First-principles data

According to r²SCAN, Ru2NbAl in P4/mmm has a magnitude of the Nb quadrupole coupling constant of 25.6 MHz, a frequency of the uppermost Nb NQR line of 4.26 MHz, an Al-site Vzz of -1.04 ×10²¹ V/m², a (Vxx − Vyy)/Vzz at the Al site of 0.00, a magnitude of the Al quadrupole coupling constant of 3.67 MHz and a frequency of the uppermost Al NQR line of 1.10 MHz. According to r²SCAN, SrV2O6 in C2/c has a magnitude of the V quadrupole coupling constant of 3.97 MHz and a frequency of the uppermost V NQR line of 0.817 MHz. According to r2SCAN+rVV10, LiTl3Ga2I6 in C2/m has a magnitude of the Ga quadrupole coupling constant of 1.86 MHz and a frequency of the uppermost Ga NQR line of 0.966 MHz. According to r²SCAN, matlockite-type SrBrF has a magnitude of the Br quadrupole coupling constant of 21.4 MHz, a frequency of the uppermost Br NQR line of 10.7 MHz, a F-site Vzz of -0.24 ×10²¹ V/m² and a (Vxx − Vyy)/Vzz at the F site of 0.00. According to r²SCAN, ZrTi2Ge in Cmcm has a magnitude of the Ge quadrupole coupling constant of 6.32 MHz and a frequency of the uppermost Ge NQR line of 1.04 MHz. At the r2SCAN+rVV10 level, Ba2Au2BiSb in P-6m2, no. 187 shows a magnitude of the Bi quadrupole coupling constant of 590 MHz, a frequency of the uppermost Bi NQR line of 98.3 MHz, a Sb-site Vzz of -29.2 ×10²¹ V/m², a (Vxx − Vyy)/Vzz at the Sb site of 0.00, a magnitude of the Sb quadrupole coupling constant of 383 MHz and a frequency of the uppermost Sb NQR line of 115 MHz. According to r²SCAN, Pd3In2As in Cmcm, no. 63 has a magnitude of the As quadrupole coupling constant of 80.1 MHz and a frequency of the uppermost As NQR line of 40.2 MHz. According to r²SCAN, Zr2CoIr2CuAl2 in P-4m2, no. 115 has a magnitude of the Co quadrupole coupling constant of 1.64 MHz, a frequency of the uppermost Co NQR line of 0.352 MHz, a Cu-site Vzz of -0.31 ×10²¹ V/m², a (Vxx − Vyy)/Vzz at the Cu site of 0.00, a magnitude of the Cu quadrupole coupling constant of 1.67 MHz and a frequency of the uppermost Cu NQR line of 0.837 MHz.